DFT results

HfZrNbN$_{2}$ (hafnium zirconium niobium nitride) [R3m] was studied in PET-OMAD-S (machine-learned potential), where its shear modulus (Hill average) equals 101.8 GPa, its Young's modulus (Hill average) equals 263.4 GPa, its elastic constant C11 equals 366.0 GPa, its elastic constant C12 equals 114.8 GPa, its elastic constant C13 equals 148.4 GPa and its elastic constant C33 equals 356.7 GPa. Within SevenNet-0 (machine-learned potential), Al1 Ga1 O1 S3 Zn1 [P1] is found to have a shear modulus (Hill average) of 25.81 GPa, a Young's modulus (Hill average) of 66.21 GPa, a highest zone-centre vibration of the computed cell of 652.6 cm⁻¹, an energy of mixing from ZnGaAlS4 and ZnGaAlO4 in the I-4 structure of 49.33 meV/atom, a Poisson's ratio (Hill average) of 0.283 and a longitudinal speed of sound in a polycrystal of 5.045 km/s. Within MACE-MPA-0 (machine-learned potential), Ag2 Cd1 Ge1 Te4 [I$\bar{4}$2m] is found to have a shear modulus (Hill average) of 11.25 GPa, a Young's modulus (Hill average) of 30.45 GPa, an elastic constant C11 of 44.64 GPa, an elastic constant C12 of 30.37 GPa, an elastic constant C13 of 29.58 GPa and an elastic constant C33 of 42.00 GPa. Within PET-OMat-S (machine-learned potential), WRuIr$_{2}$ intermetallic [I$\bar{4}$m2] is found to have a shear modulus (Hill average) of 205.1 GPa, a Young's modulus (Hill average) of 506.1 GPa, an elastic constant C11 of 504.1 GPa, an elastic constant C12 of 230.3 GPa, an elastic constant C13 of 214.4 GPa and an elastic constant C33 of 524.5 GPa. Ge1 Ir1 Si3 V3 [R3] was studied in PET-OMat-S (machine-learned potential), where its shear modulus (Hill average) equals 92.94 GPa, its Young's modulus (Hill average) equals 237.4 GPa, its elastic constant C11 equals 311.8 GPa, its elastic constant C12 equals 110.3 GPa, its elastic constant C13 equals 118.2 GPa and its elastic constant C33 equals 282.8 GPa. H1 La1 S1 [P$\bar{6}$m2] was studied in PET-OMat-S (machine-learned potential), where its shear modulus (Hill average) equals 50.72 GPa, its Young's modulus (Hill average) equals 125.6 GPa, its elastic constant C11 equals 165.8 GPa, its elastic constant C12 equals 60.85 GPa, its elastic constant C13 equals 25.07 GPa and its elastic constant C33 equals 168.9 GPa. Within GGA-PBEsol, T2-MgAl2C2 [P-3m1] is found to have a shear modulus (Hill average) of 95.16 GPa, a Young's modulus (Hill average) of 232.4 GPa, an elastic constant C11 of 338.4 GPa, an elastic constant C12 of 90.83 GPa and an elastic constant C13 of 48.81 GPa. Within GGA-PBEsol, La6MoSe12 [R-3] is found to have a shear modulus (Hill average) of 19.34 GPa, a Young's modulus (Hill average) of 51.07 GPa, an elastic constant C11 of 81.67 GPa, an elastic constant C12 of 45.45 GPa, an elastic constant C13 of 29.71 GPa and an elastic constant C33 of 62.11 GPa. Ti$_{5}$Ru$_{4}$Al intermetallic [P4/mmm] was studied in MACE-MPA-0 (machine-learned potential), where its shear modulus (Hill average) equals 76.98 GPa, its Young's modulus (Hill average) equals 202.6 GPa, its elastic constant C11 equals 325.0 GPa, its elastic constant C12 equals 123.0 GPa, its elastic constant C13 equals 139.7 GPa and its elastic constant C33 equals 221.2 GPa. Within PET-OMat-S (machine-learned potential), SrScZn$_{2}$Ga$_{2}$ intermetallic [P$\bar{3}$m1] is found to have a shear modulus (Hill average) of 37.59 GPa, a Young's modulus (Hill average) of 90.64 GPa, an elastic constant C11 of 130.7 GPa, an elastic constant C12 of 26.90 GPa, an elastic constant C13 of 19.37 GPa and an elastic constant C33 of 82.29 GPa. Within PET-MAD-S 1.6 (machine-learned potential), As9 Ba4 P3 [P1] is found to have a shear modulus (Hill average) of 16.82 GPa, a Young's modulus (Hill average) of 43.37 GPa, a highest zone-centre vibration of the computed cell of 424.6 cm⁻¹, an energy of mixing from BaP3 and BaAs3 in the P21/c structure of 2.909 meV/atom, a Poisson's ratio (Hill average) of 0.289 and a longitudinal speed of sound in a polycrystal of 3.411 km/s. Sc$_{6}$RuP$_{2}$ (scandium ruthenium phosphide) [P$\bar{6}$2m] was studied in PET-OMat-S (machine-learned potential), where its shear modulus (Hill average) equals 33.18 GPa, its Young's modulus (Hill average) equals 88.33 GPa, its elastic constant C11 equals 124.1 GPa, its elastic constant C12 equals 83.11 GPa, its elastic constant C13 equals 66.29 GPa and its elastic constant C33 equals 111.0 GPa.